DFT results

Cs₃F₂Cl (P3̄m1, No. 164) by SevenNet-0+D3(BJ) (machine-learned potential) => Voigt–Reuss–Hill shear modulus 9.70 GPa, E_VRH 24.85 GPa, elastic stiffness constant C11 31.92 GPa, elastic stiffness constant C12 12.93 GPa, elastic stiffness constant C13 13.04 GPa, elastic stiffness constant C33 28.38 GPa
Sn₃S₂Se₄ (P3m1, No. 156) by SevenNet-l3i5+D3(BJ) (machine-learned potential) => Voigt–Reuss–Hill shear modulus 15.72 GPa, E_VRH 40.12 GPa, elastic stiffness constant C11 90.80 GPa, elastic stiffness constant C12 36.41 GPa, elastic stiffness constant C13 13.97 GPa, elastic stiffness constant C33 24.37 GPa
CdCN₂ (R3̄m, No. 166) by PET-OMAD-S (machine-learned potential) => Voigt–Reuss–Hill shear modulus 21.48 GPa, E_VRH 59.82 GPa, ν (Hill average) 0.392, longitudinal acoustic velocity (polycrystalline average) 4.999 km s⁻¹, speed of sound (shear waves, polycrystal) 2.105 km s⁻¹, θD from the mean sound velocity 301.0 K
Cs2GeClBr5 (I4mm) by PET-OMAD-S+D3(BJ) (machine-learned potential) => Voigt–Reuss–Hill shear modulus 9.95 GPa, E_VRH 24.91 GPa, elastic stiffness constant C11 32.68 GPa, elastic stiffness constant C12 5.59 GPa, elastic stiffness constant C13 12.15 GPa, elastic stiffness constant C33 25.91 GPa
Zn₃Be₂Se₄Te (Imm2, No. 44) by PET-MAD-S 1.6+D3(BJ) (machine-learned potential) => Voigt–Reuss–Hill shear modulus 36.56 GPa, E_VRH 92.39 GPa, ν (Hill average) 0.264, longitudinal acoustic velocity (polycrystalline average) 4.695 km s⁻¹, speed of sound (shear waves, polycrystal) 2.661 km s⁻¹, θD from the mean sound velocity 318.5 K
In₂Mg₂IBr₃Cl₂ (Fmmm, No. 69) by PBEsol => Voigt–Reuss–Hill shear modulus 16.75 GPa, E_VRH 42.61 GPa, highest phonon frequency at q = 0 for the cell used in the calculation 342.6 cm⁻¹, ν (Hill average) 0.272, longitudinal acoustic velocity (polycrystalline average) 3.559 km s⁻¹, speed of sound (shear waves, polycrystal) 1.992 km s⁻¹
Sc₂Se₃ (Immm, No. 71) by PET-OMAD-S (machine-learned potential) => Voigt–Reuss–Hill shear modulus 35.74 GPa, E_VRH 87.45 GPa, ν (Hill average) 0.224, longitudinal acoustic velocity (polycrystalline average) 4.662 km s⁻¹, speed of sound (shear waves, polycrystal) 2.781 km s⁻¹, θD from the mean sound velocity 320.0 K
In₂Cu₃PdZr₂ (P4̄m2, No. 115) by MACE-MPA-0 (machine-learned potential) => Voigt–Reuss–Hill shear modulus 51.85 GPa, E_VRH 136.3 GPa, elastic stiffness constant C11 205.3 GPa, elastic stiffness constant C12 56.48 GPa, elastic stiffness constant C13 103.5 GPa, elastic stiffness constant C33 164.5 GPa